First-principles data

| Compound | Symmetry | System | Functional | Remark | ΔV/V0 [%] |
|---|---|---|---|---|---|
| WZnAl2 | I-4m2 | at 10 GPa | DFT (r2SCAN) | - | -5.390 |
| alpha-AgGaO2 | R-3m | at 2.5 GPa | DFT (r2SCAN) | - | -1.519 |
| Na3In3SeS5 | P31m | at 0.5 GPa | hybrid DFT (HSE06) | - | -0.995 |
| In3Ga5P2As6 | R3m | at 3 GPa | DFT (r2SCAN) | - | -3.967 |
| Ta3Tl | P4/mmm | at 4.5 GPa | DFT (r2SCAN) | - | -2.505 |
| InGaP2 | P3m1 | at 1.5 GPa | DFT (PBEsol) | - | -1.942 |
| NaCaAt3 | P63/mmc | at 2 GPa | DFT (r2SCAN) | - | -12.46 |
| β-KrF2 | - | at 1.5 GPa | r²SCAN+rVV10 | doubtful | -6.628 |
| RbLi2YCl6 | R-3 | at 6 GPa | DFT (r2SCAN) | - | -19.82 |
| SnGe3O6 | R3 | at 0.5 GPa | r²SCAN+rVV10 | - | -1.623 |
| ScAlN2 | P4/mmm | at 4 GPa | DFT (r2SCAN) | - | -1.653 |
| TaPO5 | P4/nmm | at 5 GPa | DFT (r2SCAN) | - | -3.048 |